Computed values

Compound, Space group, Theory, Result
Cs6At2Br3, C2/m, r2SCAN+rVV10, Cs 5p PDOS per atom integrated over occupied states 6.0; DOS-weighted average of E − EF over occupied Cs 5p states -10.75 eV; At 6p PDOS per atom integrated over occupied states 5.7; DOS-weighted average of E − EF over occupied At 6p states -3.88 eV; Br 4p PDOS per atom integrated over occupied states 5.8; DOS-weighted average of E − EF over occupied Br 4p states -4.70 eV
BaSr4Au2, #11, r2SCAN, Ba 5p PDOS per atom integrated over occupied states 6.0; DOS-weighted average of E − EF over occupied Ba 5p states -14.75 eV; Au 5d PDOS per atom integrated over occupied states 9.9; DOS-weighted average of E − EF over occupied Au 5d states -4.75 eV
CaCuIn3, #107, r2SCAN, Cu 3d PDOS per atom integrated over occupied states 9.8; DOS-weighted average of E − EF over occupied Cu 3d states -3.18 eV; In 5s PDOS per atom integrated over occupied states 1.2; DOS-weighted average of E − EF over occupied In 5s states -5.53 eV; In 5p PDOS per atom integrated over occupied states 2.4; DOS-weighted average of E − EF over occupied In 5p states -2.85 eV
Gd3Ni6Si2, #229, r2SCAN, Gd 5d PDOS per atom integrated over occupied states 2.4; DOS-weighted average of E − EF over occupied Gd 5d states -2.58 eV; Gd 4f PDOS per atom integrated over occupied states 7.1; DOS-weighted average of E − EF over occupied Gd 4f states -4.79 eV; Ni 3d PDOS per atom integrated over occupied states 8.9; DOS-weighted average of E − EF over occupied Ni 3d states -2.10 eV
LaLu3S6, #11, r2SCAN, S 3p PDOS per atom integrated over occupied states 4.7; centre of gravity of the occupied S 3p states with respect to the top of the valence band -2.33 eV
Rb3Ce(PO4)2, #164, r2SCAN+U, P 3p PDOS per atom integrated over occupied states 1.1; centre of gravity of the occupied P 3p states with respect to the top of the valence band -6.85 eV; O 2p PDOS per atom integrated over occupied states 5.0; centre of gravity of the occupied O 2p states with respect to the top of the valence band -4.59 eV
Ba3Sr7Ca2, #65, r2SCAN, Ba 5p PDOS per atom integrated over occupied states 6.0; DOS-weighted average of E − EF over occupied Ba 5p states -14.59 eV
In7GaO12, #15, r2SCAN, In 5s PDOS per atom integrated over occupied states 0.5; centre of gravity of the occupied In 5s states with respect to the top of the valence band -4.56 eV; In 5p PDOS per atom integrated over occupied states 0.7; centre of gravity of the occupied In 5p states with respect to the top of the valence band -2.77 eV; Ga 4s PDOS per atom integrated over occupied states 0.5; centre of gravity of the occupied Ga 4s states with respect to the top of the valence band -5.27 eV
Sr2Pd4As3P, #115, r2SCAN, P 3p PDOS per atom integrated over occupied states 3.8; DOS-weighted average of E − EF over occupied P 3p states -3.61 eV
LaAu4Zn9, #140, r2SCAN, Zn 3d PDOS per atom integrated over occupied states 10; DOS-weighted average of E − EF over occupied Zn 3d states -7.59 eV
ZrCr2, #63, r2SCAN, Zr 4d PDOS per atom integrated over occupied states 3.1; DOS-weighted average of E − EF over occupied Zr 4d states -1.62 eV; Cr 3d PDOS per atom integrated over occupied states 5.0; DOS-weighted average of E − EF over occupied Cr 3d states -1.82 eV
Ti4BTe2, I4/m, r2SCAN, Te 5p PDOS per atom integrated over occupied states 4.5; DOS-weighted average of E − EF over occupied Te 5p states -4.46 eV
Rb2CuCl3F, #38, r2SCAN+U+rVV10, F 2p PDOS per atom integrated over occupied states 5.8; centre of gravity of the occupied F 2p states with respect to the top of the valence band -2.89 eV
La3Ga4Al4, #71, r2SCAN, La 5d PDOS per atom integrated over occupied states 2.2; DOS-weighted average of E − EF over occupied La 5d states -1.91 eV; La 4f PDOS per atom integrated over occupied states 0.1; DOS-weighted average of E − EF over occupied La 4f states -1.57 eV; Ga 4s PDOS per atom integrated over occupied states 1.0; DOS-weighted average of E − EF over occupied Ga 4s states -6.94 eV
Rb3HgF6, P21/c, r2SCAN, Rb 4p PDOS per atom integrated over occupied states 6.0; centre of gravity of the occupied Rb 4p states with respect to the top of the valence band -8.14 eV; Hg 5d PDOS per atom integrated over occupied states 9.5; centre of gravity of the occupied Hg 5d states with respect to the top of the valence band -5.12 eV; F 2p PDOS per atom integrated over occupied states 5.7; centre of gravity of the occupied F 2p states with respect to the top of the valence band -2.12 eV
AgPdIrF6, P42nm, r2SCAN, Ag 4d PDOS per atom integrated over occupied states 9.9; centre of gravity of the occupied Ag 4d states with respect to the top of the valence band -1.36 eV; Pd 4d PDOS per atom integrated over occupied states 8.4; centre of gravity of the occupied Pd 4d states with respect to the top of the valence band -2.53 eV; Ir 5d PDOS per atom integrated over occupied states 6.9; centre of gravity of the occupied Ir 5d states with respect to the top of the valence band -2.06 eV
In2AlF5, #63, r2SCAN+rVV10, In 5s PDOS per atom integrated over occupied states 1.7; centre of gravity of the occupied In 5s states with respect to the top of the valence band -1.77 eV; In 5p PDOS per atom integrated over occupied states 0.5; centre of gravity of the occupied In 5p states with respect to the top of the valence band -3.75 eV; Al 3p PDOS per atom integrated over occupied states 0.6; centre of gravity of the occupied Al 3p states with respect to the top of the valence band -6.23 eV
NpAm2O6, P-3m1, r2SCAN+U, Np 6d PDOS per atom integrated over occupied states 1.4; DOS-weighted average of E − EF over occupied Np 6d states -4.48 eV; Np 5f PDOS per atom integrated over occupied states 3.7; DOS-weighted average of E − EF over occupied Np 5f states -1.29 eV; Am 6d PDOS per atom integrated over occupied states 1.2; DOS-weighted average of E − EF over occupied Am 6d states -4.29 eV
Cs6Au2ICl3, #12, r2SCAN+rVV10, Cs 5p PDOS per atom integrated over occupied states 6.0; centre of gravity of the occupied Cs 5p states with respect to the top of the valence band -7.36 eV; Au 5d PDOS per atom integrated over occupied states 10; centre of gravity of the occupied Au 5d states with respect to the top of the valence band -1.05 eV; I 5p PDOS per atom integrated over occupied states 5.7; centre of gravity of the occupied I 5p states with respect to the top of the valence band -0.89 eV
La3RuAl3Si2, #189, r2SCAN, Al 3p PDOS per atom integrated over occupied states 2.0; DOS-weighted average of E − EF over occupied Al 3p states -2.99 eV; Si 3p PDOS per atom integrated over occupied states 2.9; DOS-weighted average of E − EF over occupied Si 3p states -2.20 eV
Rb2Ca2AsP, P4mm, r2SCAN+rVV10, P 3p PDOS per atom integrated over occupied states 4.9; centre of gravity of the occupied P 3p states with respect to the top of the valence band -0.55 eV
La5CdSi2, #140, r2SCAN, La 5d PDOS per atom integrated over occupied states 2.2; DOS-weighted average of E − EF over occupied La 5d states -1.30 eV; La 4f PDOS per atom integrated over occupied states 0.1; DOS-weighted average of E − EF over occupied La 4f states -1.05 eV; Cd 4d PDOS per atom integrated over occupied states 9.9; DOS-weighted average of E − EF over occupied Cd 4d states -8.66 eV
La4GeBiN, #63, r2SCAN+rVV10, N 2p PDOS per atom integrated over occupied states 3.8; DOS-weighted average of E − EF over occupied N 2p states -3.33 eV
SrRu4B4, #86, r2SCAN, Ru 4d PDOS per atom integrated over occupied states 7.2; DOS-weighted average of E − EF over occupied Ru 4d states -2.97 eV; B 2p PDOS per atom integrated over occupied states 2.4; DOS-weighted average of E − EF over occupied B 2p states -4.00 eV
AsP3O9, #9, r2SCAN, O 2p PDOS per atom integrated over occupied states 4.9; centre of gravity of the occupied O 2p states with respect to the top of the valence band -3.76 eV
C12H6F2N2O4Zn, #43, r2SCAN+rVV10, Zn 3d PDOS per atom integrated over occupied states 10; centre of gravity of the occupied Zn 3d states with respect to the top of the valence band -4.19 eV; C 2p PDOS per atom integrated over occupied states 2.5; centre of gravity of the occupied C 2p states with respect to the top of the valence band -5.41 eV; O 2p PDOS per atom integrated over occupied states 4.7; centre of gravity of the occupied O 2p states with respect to the top of the valence band -2.79 eV
K3CrH7, #42, r2SCAN, K 3p PDOS per atom integrated over occupied states 6.0; centre of gravity of the occupied K 3p states with respect to the top of the valence band -13.34 eV; Cr 3d PDOS per atom integrated over occupied states 5.1; centre of gravity of the occupied Cr 3d states with respect to the top of the valence band -0.86 eV; H 1s PDOS per atom integrated over occupied states 1.3; centre of gravity of the occupied H 1s states with respect to the top of the valence band -1.94 eV
CoCrO3, #148, r2SCAN+U, Co 3d PDOS per atom integrated over occupied states 7.1; centre of gravity of the occupied Co 3d states with respect to the top of the valence band -2.51 eV; Cr 3d PDOS per atom integrated over occupied states 4.1; centre of gravity of the occupied Cr 3d states with respect to the top of the valence band -2.20 eV; O 2p PDOS per atom integrated over occupied states 5.0; centre of gravity of the occupied O 2p states with respect to the top of the valence band -3.82 eV
Sr3Pd2Ag2Ge4, #71, r2SCAN, Ge 4p PDOS per atom integrated over occupied states 3.4; DOS-weighted average of E − EF over occupied Ge 4p states -2.61 eV
NiPd3As2, #72, r2SCAN, Ni 3d PDOS per atom integrated over occupied states 8.8; DOS-weighted average of E − EF over occupied Ni 3d states -2.45 eV; Pd 4d PDOS per atom integrated over occupied states 9.2; DOS-weighted average of E − EF over occupied Pd 4d states -3.39 eV; As 4s PDOS per atom integrated over occupied states 1.7; DOS-weighted average of E − EF over occupied As 4s states -12.24 eV
K3PtH5, #127, r2SCAN, K 3p PDOS per atom integrated over occupied states 6.0; centre of gravity of the occupied K 3p states with respect to the top of the valence band -12.97 eV; Pt 5d PDOS per atom integrated over occupied states 9.1; centre of gravity of the occupied Pt 5d states with respect to the top of the valence band -1.36 eV; H 1s PDOS per atom integrated over occupied states 1.4; centre of gravity of the occupied H 1s states with respect to the top of the valence band -1.98 eV
Mn3Au7, #12, r2SCAN, Mn 3d PDOS per atom integrated over occupied states 5.4; DOS-weighted average of E − EF over occupied Mn 3d states -3.68 eV; Au 5d PDOS per atom integrated over occupied states 9.7; DOS-weighted average of E − EF over occupied Au 5d states -4.85 eV